NiSnF6 (R-3) | PBEsol+U (remark: without LO-TO splitting) | highest Γ-point phonon frequency 567 cm-1